Simulation summary

| Compound | Case | Method | Remark | lg of the substrate-to-substrate uptake rate ratio, Mo(110) divided by Si3N4, T = 150 °C | lg of the substrate-to-substrate uptake rate ratio, Mo(110) divided by Si3N4, T = 250 °C | lg of the substrate-to-substrate uptake rate ratio, Mo(110) divided by Si3N4, T = 350 °C |
|---|---|---|---|---|---|---|
| clean Mo(110) vs. a-Si3N4 bearing 4.3 NH2/nm² and 4.3 NH/nm² | initial uptake of tetrakis(dimethylamido)molybdenum after the inhibitor bis(dimethylamino)dimethylsilane (100 Pa; a full layer wherever it stays), precursor pressure of 10 Pa | transition-state theory on optB88-vdW//r²SCAN+rVV10 (no better than guessing on published processes) | r2SCAN+rVV10 missed its lab check on sticking probabilities; first steps on ideal surfaces, not a film's selectivity; one patch of a glass that a learned potential made; the reference surface relaxed to a lower form; the slab has a lower form; this approach missed its lab check on selectivity; uptake on Mo(110) may be too high | -15.9 | -13.4 | -11.6 |